First-principles data

crystal	space group	case	functional	remark	isotropic ¹³C hyperfine coupling constant [MHz]	anisotropic ¹³C HFC A_aniso (A∥ = A_iso + 2A_aniso) [MHz]	Voronoi atomic spin population ρ [electrons]
baddeleyite (zirconium(IV) oxide)	-	carbon–tantalum defect pair (C_O–Ta_Zr), charge 0, spin 1/2, on the O site with 4 Zr at a mean 2.21 Å, about C1 symmetry, nucleus: C with 1 Ta at 2.04 Å and 3 Zr at 2.25 to 2.35 Å, part of the defect and with the most spin	PBEsol on HSE06 geometries	this charge is never the stable one	31.9	51.7	0.628
C	Fd-3m	Mo on C's site, charge +1, spin 1/2, about C2v symmetry, nucleus: C with 4 C at 1.50 to 1.56 Å, 2.57 Å from the atom with the most spin, mean of 4 alike	DD-PBE0 on HSE06 geometries	-	28.8	2.49	0.018
4H-carborundum	-	silver replacing silicon (Ag_Si), 4H polytype, charge 0, spin 3/2, on the hexagonal site of Si, about C3v symmetry, nucleus: C with 4 Si at 1.88 Å, 4.77 Å from the atom with the most spin, mean of 6 alike	PBEsol on HSE06 geometries	-	3.70	1.28	0.036
hafnium zirconate (HfZrO4)	Pc	carbon–carbon defect pair (C_O–C_O), polar orthorhombic phase, Hf and Zr in alternate (001) planes, charge +1, spin 1/2, on the O site with 2 Hf and 2 Zr at a mean 2.19 Å and the O site with 2 Hf and 2 Zr at a mean 2.19 Å, about C1 symmetry, nucleus: C with 1 C at 1.30 Å, 2 Zr at 2.27 to 2.32 Å and 2 Hf at 2.52 to 2.89 Å, part of the defect, 1.3 Å from the atom with the most spin	PBEsol on HSE06 geometries	this charge is never the stable one	-5.54	18.5	0.212
alpha-Al2O3	R-3c	C on Al's site next to Mg on Al's site, charge +2, spin 1, about C1 symmetry, nucleus: C with 3 O at 1.29 to 1.30 Å, part of the defect, 2.83 Å from the atom with the most spin	PBEsol on HSE06 geometries	-	-0.27	0.42	0.001